gas-phase reaction between RhH(PF3)4 and atomic Cl yielding Rh(PF3)4 and HCl by abstraction
functional: ωB97X-D3(BJ)
Rh Hirshfeld charge (first product): -0.02 e
length of the newly formed Cl–H bond in the second product: 1.28 angstrom
Mayer bond order of the new Cl-H bond in the second product: 0.99
Cl Hirshfeld charge (product 2): -0.13 e

vapor-phase abstraction reaction of (ethylcyclopentadienyl)dicarbonylrhodium with NH2 to Rh(cyclo[C(CHCH3)CHCHCHCH])(CO)2 + NH3
functional: ωB97X-D3(BJ)
Rh Hirshfeld charge (first product): 0.21 e
length of the newly formed N–H bond in the second product: 1.01 angstrom
Mayer bond order of the new N-H bond in the second product: 1.00
N Hirshfeld charge (product 2): -0.33 e